At the PBEsol ΔSCF on r²SCAN+rVV10 geometries level, a surface Hf atom (bonded to 6 O, and to N of the adsorbate; 1.5 Å below the adsorbate-free surface's top heavy atom) beside the adsorbed product of the step O-Ta(NtBu)(NEt2)2* + H2O → O-Ta(NtBu)(NEt2)(OH)* + HNEt2 (earlier: Ta(NtBu)(NEt2)3 binds at O-H and loses NEt2 as HNEt2) on hydroxylated monoclinic HfO2(-111) surface (2.3 terminal OH/nm², 2.3 bridging OH/nm²) (coverage = 0.76/nm2) (remark: its lab check passed, but had no case like this; the product may have lower forms; less sure for a transition metal in a compound) shows a ΔBE(Hf 4f7/2) vs. the substrate peak of -0.10 eV.
At the PBEsol ΔSCF on r²SCAN+rVV10 geometries level, a Hf atom (bonded to 4 N, and to O of the surface) of intact adsorbed Hf(NEtMe)4 on amorphous SiO2 bearing 4.1 fluorine atoms per square nanometer (coverage = 0.69/nm2) (remark: not checked against measurements; one small patch, and a learned potential made the glass; the surface is metastable, as it has a lower form; less sure for a transition metal in a compound) shows a ΔBE(Hf 4f7/2) vs. Hf bonded to 4 N in Hf(NEtMe)4(g) of 1.04 eV.